According to transition-state theory on optB88-vdW//r2SCAN+rVV10, the reaction Ru(EtCp)2 → C14H17Ru* + H* (by C-H scission; Ru(EtCp)2 = bis(ethylcyclopentadienyl)ruthenium) at a full inhibitor layer of trimethylamine (bound by NMe3 → C3H8N* + ½ H2; 3.2 per nm²), less one molecule per cell, on clean Ru(0001) surface (A = 1.57 nm², P = 10 Pa) (remark: not checked against measurements; with estimated vibrations) has an Arrhenius parameter E<sub>a</sub> for the rate constant from the adsorbed state at 250 °C of 0.28 eV, a log10 of the rate constant from the adsorbed state in s⁻¹ at 250 °C of 10.1, a log10 of the reverse rate constant in s⁻¹ at 250 °C of 8.0 and a log10 of the reactive sticking probability at 250 °C of 0.0. According to transition-state theory on optB88-vdW//r2SCAN+rVV10, the reaction O-H* + TiCl4 → O-TiCl3* + HCl on methylated a-SiO<sub>2</sub> (SiOCH model) with 2.8 Si-CH<sub>3</sub> and 1.4 OH per nm² (A = 1.45 nm², P = 10 Pa) (remark: r2SCAN+rVV10 missed its lab check on sticking probabilities; one patch of a glass that a learned potential made; the slab may have a lower form) has an Arrhenius parameter E<sub>a</sub> for the rate constant from the adsorbed state at 250 °C of 0.41 eV, a log10 of the rate constant from the adsorbed state in s⁻¹ at 250 °C of 8.7, a log10 of the reverse rate constant in s⁻¹ at 250 °C of 6.2 and a log10 of the reactive sticking probability at 250 °C of -2.9. At the transition-state theory on optB88-vdW//r2SCAN+rVV10 level, the reaction O-H* + MoF6 → O-MoF5* + HF on β-Si<sub>3</sub>N<sub>4</sub>(0001) surface with OH and NH densities of 6.0 and 6.0 nm⁻², respectively (A = 1.50 nm², P = 10 Pa) (remark: r2SCAN+rVV10 missed its lab check on sticking probabilities; includes a surface proton's move; the slab has a lower form) shows an Arrhenius parameter E<sub>a</sub> for the rate constant from the adsorbed state at 250 °C of 1.01 eV and a log10 of the rate constant from the adsorbed state in s⁻¹ at 250 °C of 3.5. According to transition-state theory on r2SCAN+rVV10, the reaction O-H* + MoCl5 → O-MoCl4* + HCl at a full inhibitor layer of dichlorodimethylsilane (bound by SiMe2Cl2 + H* → SiC2H6Cl* + HCl; 3.6 per nm²), less one molecule per cell, on amorphous Al<sub>2</sub>O<sub>3</sub> surface with an OH density of 7.2 nm⁻² (A = 1.11 nm², P = 10 Pa) (remark: not checked against measurements; one patch of a glass that a learned potential made; the slab has a lower form; with estimated vibrations) has an Arrhenius parameter E<sub>a</sub> for the rate constant from the adsorbed state at 400 °C of 1.04 eV, a log10(A / s⁻¹) for the reaction from the adsorbed state at 400 °C of 11.7, a log10 of the rate constant from the adsorbed state in s⁻¹ at 400 °C of 3.9, a log10 of the reverse rate constant in s⁻¹ at 400 °C of 10.8 and a log10 of the reactive sticking probability at 400 °C of -8.9. At the transition-state theory on rev-vdW-DF2//r2SCAN+rVV10 level, the reaction MoCl5 → MoCl4* + Cl* at a full inhibitor layer of 3-hexyne (bound by hexyne → C6H9* + ½ H2; 3.3 per nm²), less one molecule per cell, on clean Mo(110) surface (A = 1.54 nm², P = 10 Pa) (remark: not checked against measurements; an unconfirmed saddle; with estimated vibrations) shows an Arrhenius parameter E<sub>a</sub> for the rate constant from the adsorbed state at 400 °C of 0.34 eV, a log10 of the rate constant from the adsorbed state in s⁻¹ at 400 °C of 10.7 and a base-10 logarithm of the per-site forward rate in s⁻¹ at 400 °C, assuming no reverse reaction of 4.1. According to transition-state theory on rev-vdW-DF2//r2SCAN+rVV10, the reaction O-H* + Hf(NMe2)4 → O-Hf(NMe2)3* + HNMe2 (Hf(NMe2)4 = tetrakis(dimethylamido)hafnium) at a full inhibitor layer of methoxytrimethylsilane (bound by SiMe3(OMe) + H* → SiC3H9* + CH4O; 2.5 per nm²) on amorphous HfO<sub>2</sub> surface with an OH density of 6.7 nm⁻² (A = 1.19 nm², P = 10 Pa) (remark: not checked against measurements; a surface atom is drawn up, over an unknown barrier; one patch of a glass that a learned potential made; the top may be a constrained point on the way into the layer; with estimated vibrations) has an Arrhenius parameter E<sub>a</sub> for the rate constant from the adsorbed state at 250 °C of 1.52 eV, a log10 of the rate constant from the adsorbed state in s⁻¹ at 250 °C of -4.9, a log10 of the reverse rate constant in s⁻¹ at 250 °C of 5.7 and a log10 of the reactive sticking probability at 250 °C of -18.3.